Calculations on Vac_S (q = 0) in S1 Se1 Zr1 [P3m1, no. 156] (27-atom simulation cell) with DFT-LDA yield a total magnetic moment per cell of 0.000 μ_B and a largest atomic spin magnetic moment of 0.000 μ_B.

With r2SCAN meta-GGA, we obtain for the rutile germanium oxide(1 0 0) surface [P4₂/mnm, no. 136] (thickness t = 13.3 Å) an E_surf of 1.19 J m⁻².

With PBE+D3(BJ), we obtain for a neutral I-on-Se antisite in SbSeI [Pnma] (24-atom cell, from the pure elements) an E_form of 0.78 eV.

Calculations on Cu_Zn (site 2 of 2) in Cd2 Hg1 S5 Zn2 [R3m, no. 160] (substitution level 1/8) with r2SCAN meta-GGA yield a cell length a of 4.004 Å, a cell length c of 49.64 Å, an average bond length at the dopant site (4 nearest neighbors) of 2.355 Å and a volume change per atom of -0.522 %.

Calculations on the As1 In3 Sb2(0 1 0) surface [Imm2, no. 44] (thickness t = 13.5 Å) with rSCAN yield an E_vac − E_VBM of 4.86 eV.

Calculations on a thin (110)-oriented layer of boron monophosphide (BP) (thickness of about 8 Å, with substitution of the outermost P by N) with DFT-LDA yield an average nearest-neighbor distance of 1.729 Å, a separation of the outermost nuclei along the surface normal of 5.437 Å and a distance from a substituted site to the nearest host atom in the film of 1.539 Å.

With PET-OMat-S (machine-learned potential), we obtain for the Ba2 Pt3 Sb3 Sr1(101̄0) surface [R32, no. 155] (thickness t = 6.8 Å) an E_surf of 0.59 J m⁻².

With PET-MAD-S 1.6 (machine-learned potential), we obtain for C10 Ge1 Si8 Sn1 [Pm, no. 6] a bulk modulus B_0 of 198 GPa.